First-principles data

compound	space group	theory	result	lab value
BaGe<sub>7</sub>P<sub>10</sub>	P1, triclinic	r2SCAN	D<sub>calc</sub> 3.97 g cm⁻³; energy relative to competing phases 44 meV atom⁻¹; cohesive energy E<sub>c</sub> 3.69 eV per atom	-
CuGeAsTe	R3m	HSE06+D3	D<sub>calc</sub> 5.99 g cm⁻³; energy relative to competing phases 72 meV atom⁻¹	-
Sc<sub>5</sub>S<sub>7</sub>	C2/m, monoclinic	PBEsol	D<sub>calc</sub> 3.34 g cm⁻³; energy relative to competing phases 37 meV atom⁻¹; DOS at the Fermi level 0.22 per eV per atom	-
Mn<sub>3</sub>Pd<sub>7</sub>	Cmmm, orthorhombic	r2SCAN	D<sub>calc</sub> 10.18 g cm⁻³; energy relative to competing phases 11 meV atom⁻¹; cohesive energy E<sub>c</sub> 4.25 eV per atom; DOS at the Fermi level 0.60 per eV per atom	-
Y<sub>16</sub>Bi<sub>15</sub>VO<sub>48</sub>	P1, triclinic	r2SCAN	D<sub>calc</sub> 7.01 g cm⁻³; energy relative to competing phases 94 meV atom⁻¹; cohesive energy E<sub>c</sub> 5.58 eV per atom	-
V<sub>3</sub>SiC	Cmcm, orthorhombic	r²SCAN+rVV10	D<sub>calc</sub> 5.63 g cm⁻³; energy relative to competing phases 26 meV atom⁻¹; cohesive energy E<sub>c</sub> 6.11 eV per atom; DOS at the Fermi level 0.57 per eV per atom	-
Ca3ZnO	Pm-3m	r2SCAN	D<sub>calc</sub> 3.02 g cm⁻³; energy relative to competing phases 55 meV atom⁻¹; cohesive energy E<sub>c</sub> 3.45 eV per atom; DOS at the Fermi level 0.52 per eV per atom	-
SrGa<sub>2</sub>Ge<sub>2</sub>O<sub>8</sub>	C2/c, monoclinic	r2SCAN	D<sub>calc</sub> 4.25 g cm⁻³; energy relative to competing phases 24 meV atom⁻¹; cohesive energy E<sub>c</sub> 5.10 eV per atom	-
Ti<sub>3</sub>VO<sub>8</sub>	C222, orthorhombic	r²SCAN+U+rVV10	D<sub>calc</sub> 3.93 g cm⁻³; energy relative to competing phases 120 meV atom⁻¹	-
GdLuO<sub>3</sub>	Pnma, orthorhombic	r2SCAN	D<sub>calc</sub> 9.19 g cm⁻³; energy relative to competing phases 46 meV atom⁻¹; cohesive energy E<sub>c</sub> 7.12 eV per atom	-
SiBr<sub>2</sub>Cl	C2/m, monoclinic	r2SCAN	D<sub>calc</sub> 2.66 g cm⁻³; energy relative to competing phases 9 meV atom⁻¹; cohesive energy E<sub>c</sub> 3.16 eV per atom	-
NdTm3S6	P21/m	r2SCAN	D<sub>calc</sub> 6.12 g cm⁻³; energy relative to competing phases -9 meV atom⁻¹	-
ordered Hg<sub>0.25</sub>Cd<sub>0.75</sub>Se	P-4m2, tetragonal	PBEsol	D<sub>calc</sub> 6.26 g cm⁻³; energy relative to competing phases 2 meV atom⁻¹	-
SrMg4Ga2	Cmmm	revTPSS	D<sub>calc</sub> 3.27 g cm⁻³; DOS at the Fermi level 0.41 per eV per atom	-
HgPb<sub>7</sub>	Fm-3m, cubic	r²SCAN+rVV10	D<sub>calc</sub> 11.62 g cm⁻³; energy relative to competing phases 9 meV atom⁻¹; cohesive energy E<sub>c</sub> 2.80 eV per atom; DOS at the Fermi level 0.40 per eV per atom	-
ScAlN2	Pmc21	r2SCAN	D<sub>calc</sub> 3.42 g cm⁻³; energy relative to competing phases 197 meV atom⁻¹; cohesive energy E<sub>c</sub> 6.01 eV per atom	-
BST50 (BaSrTi<sub>2</sub>O<sub>6</sub>)	I4mm, tetragonal	r2SCAN	D<sub>calc</sub> 5.55 g cm⁻³; energy relative to competing phases 10 meV atom⁻¹; cohesive energy E<sub>c</sub> 6.45 eV per atom	-
wurtz-stannite Li<sub>2</sub>CdGeO<sub>4</sub>	-	r2SCAN	D<sub>calc</sub> 4.70 g cm⁻³; energy relative to competing phases -23 meV atom⁻¹; cohesive energy E<sub>c</sub> 4.37 eV per atom	-
maricite sodium nickel phosphate	Pnma, orthorhombic	r²SCAN+U	D<sub>calc</sub> 3.99 g cm⁻³; energy relative to competing phases -2 meV atom⁻¹	-
YRuSi<sub>2</sub>	P2<sub>1</sub>/m, monoclinic	PBEsol	D<sub>calc</sub> 5.90 g cm⁻³; energy relative to competing phases 29 meV atom⁻¹; DOS at the Fermi level 0.42 per eV per atom	-
benitoite-type BaTiSi<sub>3</sub>O<sub>9</sub>	-	r2SCAN	D<sub>calc</sub> 3.66 g cm⁻³; energy relative to competing phases -21 meV atom⁻¹; cohesive energy E<sub>c</sub> 6.51 eV per atom	density = 3.65 g/cm³ (benitoite, from specific gravity)
Mg3TeO6	R3	r2SCAN	D<sub>calc</sub> 4.65 g cm⁻³; energy relative to competing phases 10 meV atom⁻¹; cohesive energy E<sub>c</sub> 4.77 eV per atom	Mg3TeO6 (rhombohedral Mg3TeO6 type, R-3): density = 4.47 g/cm³ (X-ray density)
ErCuAs2	P4/nmm	r2SCAN	D<sub>calc</sub> 8.67 g cm⁻³; energy relative to competing phases -20 meV atom⁻¹; DOS at the Fermi level 0.19 per eV per atom	-
HfTaSi	Fmmm, orthorhombic	r2SCAN	D<sub>calc</sub> 12.58 g cm⁻³; energy relative to competing phases 46 meV atom⁻¹; cohesive energy E<sub>c</sub> 7.03 eV per atom; DOS at the Fermi level 0.50 per eV per atom	-
Sr<sub>3</sub>BiN	P6<sub>3</sub>/mmc, hexagonal	r2SCAN	D<sub>calc</sub> 5.44 g cm⁻³; energy relative to competing phases 14 meV atom⁻¹; cohesive energy E<sub>c</sub> 3.54 eV per atom	-
In9Sb8N	P1	r2SCAN	D<sub>calc</sub> 5.78 g cm⁻³; energy relative to competing phases 85 meV atom⁻¹; cohesive energy E<sub>c</sub> 2.74 eV per atom; DOS at the Fermi level 0.01 per eV per atom	-
CaPd<sub>6</sub>In<sub>6</sub>	Immm, orthorhombic	r2SCAN	D<sub>calc</sub> 9.13 g cm⁻³; energy relative to competing phases 39 meV atom⁻¹; cohesive energy E<sub>c</sub> 3.75 eV per atom; DOS at the Fermi level 0.59 per eV per atom	-
NbB<sub>3</sub>	C2/c, monoclinic	r2SCAN	D<sub>calc</sub> 6.01 g cm⁻³; energy relative to competing phases 95 meV atom⁻¹; cohesive energy E<sub>c</sub> 6.74 eV per atom; DOS at the Fermi level 0.22 per eV per atom	-
ordered Ge<sub>0.1</sub>Si<sub>2.9</sub>N<sub>4</sub>	Pm, monoclinic	r2SCAN	D<sub>calc</sub> 3.28 g cm⁻³; energy relative to competing phases 1 meV atom⁻¹; cohesive energy E<sub>c</sub> 5.97 eV per atom	-
La5Sn2O12	C2/m	r2SCAN	D<sub>calc</sub> 6.19 g cm⁻³; energy relative to competing phases 64 meV atom⁻¹; cohesive energy E<sub>c</sub> 6.20 eV per atom; DOS at the Fermi level 0.52 per eV per atom	-
Ag<sub>3</sub>AuS<sub>2</sub>	R-3m, rhombohedral	r2SCAN	D<sub>calc</sub> 6.36 g cm⁻³; energy relative to competing phases 35 meV atom⁻¹; cohesive energy E<sub>c</sub> 3.08 eV per atom	Ag3AuS2 (uytenbogaardtite, R-3c): density = 8.45 g/cm³ (calculated from cell, X-ray)
PtSi<sub>3</sub>P<sub>2</sub>	P1, triclinic	r²SCAN+rVV10	D<sub>calc</sub> 5.55 g cm⁻³; energy relative to competing phases -59 meV atom⁻¹; cohesive energy E<sub>c</sub> 5.07 eV per atom	-